Simulation summary

3C-SiC in F-43m, Cr_C center
functional: DD-RSH-CAM
remark: less sure for a partly filled d or f shell; this method missed its lab check
triple donor level (2+/3+) above Ev: 0.70 eV
triple donor level (2+/3+) below Ec: 1.75 eV
double donor level (+/2+) above Ev: 0.97 eV
double donor level (+/2+) below Ec: 1.47 eV

monoclinic HfO2 in P21/c, interstitial Li, net spin 0 μB at charge +1 and 1 μB at charge 0
functional: DD-r2SCAN
remark: one charge is never the lowest (negative U)
donor level (0/+) above Ev: 5.95 eV
donor level (0/+) below Ec: 0.63 eV

substitutional W on one Se site with an adjacent Se vacancy on the opposite side of free-standing monolayer 2H-WSe2
functional: rev-vdW-DF2
remark: such values missed their lab check
acceptor level (−/0) above Ev: 1.45 eV
acceptor level (−/0) below Ec: 0.15 eV
vacuum-referenced (0/-1) charge transition level: -3.87 eV

monoclinic ZrO2 in P21/c, Te on O's site, on the O site with 4 Zr neighbours at a mean 2.21 Å, net spin 1 μB at charge +5 and 0 μB at charge +4, in a metastable form at charge +4
functional: DFT-HSE06
remark: it has rearranged away from the named sites; one charge is never the lowest (negative U); an unsure charge correction
transition level (4+/5+) above Ev: 1.33 eV
transition level (4+/5+) below Ec: 3.96 eV